First-principles data

1. tetragonal ZrPS (P4/nmm, #129): DFT (PBEsol) e-ph resistivity at 300 K (I ∥ ab) 23.05 μΩ·cm, c-axis resistivity due to electron-phonon scattering at 300 K 120.8 μΩ·cm, e-ph coupling constant 0.571, mean free path of electrons at 300 K 4.780 nm
2. SrCaAlTaO6 (F-43m): DFT (PBEsol) (remark: doubtful: two programs disagree under PBEsol) low-frequency dielectric constant 113.4